Calculated properties

r2SCAN meta-GGA gives As_N (site 4 of 4) in Nb4W3C3N4 in P3m1, trigonal (with 8.33% arsenic) a lattice constant a of 2.964 Å, a unit-cell parameter c of 20.28 Å, a ⟨d⟩ from the doped site to its 6 NNs of 2.406 Å and a volume change per atom of 2.832 %.
HSEsol predicts that the (0001) surface of NpCl3 in P63/m (10.5 Å film) has a VBM depth below vacuum of 5.8 eV.
SevenNet-l3i5 (machine-learned potential) gives the (10-10) surface of Nb2CoAl3 in P63/mmc (8.9 Å film) a surface energy γ of 1.7 J/m².
DFT (PBEsol) predicts that neutral La_Ba in Ba3MgLa3Se8 (barium magnesium lanthanum selenide) in R-3m, rhombohedral (supercell of 30 atoms) has a density of states within about 0.4 eV of the Fermi energy of 0.270 states/eV per atom.
PET-MAD-S 1.6 (machine-learned potential) predicts that SrHfB2C2(11-20) surface in P-3m1, trigonal (8.9 Å thick film) has a surface energy γ of 0.9 J/m².
DFT (PBEsol) predicts that Rh3Co4 in R3m has a density of states within about 0.2 eV of the Fermi energy of 1.334 states/eV per atom, a spin polarization around the Fermi energy of -23.78 % and a largest on-site spin moment of 1.786 μ_B.
HSE12s gives neutral V_Pt (5-fold site) in La2Pt3NiAl4 intermetallic in P-4m2, tetragonal (supercell of 30 atoms) a density of states within about 0.4 eV of the Fermi energy of 0.590 states/eV per atom.
SevenNet-l3i5 (machine-learned potential) predicts that a (010)-oriented surface of HfPt3Pd4 intermetallic in Immm, orthorhombic (9.9 Å thick film) has a surface energy γ of 1.5 J/m².
DFT-LDA gives Bi_Sb in CdAlSbSe in R3m, rhombohedral (1 of 16 replaced) (remark: doubtful: it includes the strain energy of another functional's geometry) a substitution energy of 0.5 eV.
HISS gives a 2D sheet of Li2ReBr6 (lithium rhenium bromide) in P-31m, trigonal (2L) (remark: not the ground state) a VBM depth below vacuum of 7.9 eV.
HSE06 hybrid DFT gives Ca3STe2(10-10) surface in P63/mmc, hexagonal (3.7 Å thick film) a VBM depth below vacuum of 4.1 eV.
HSE06 hybrid DFT gives FePt3Ni2 in P-1 a calculated E_gap of 0.0 eV.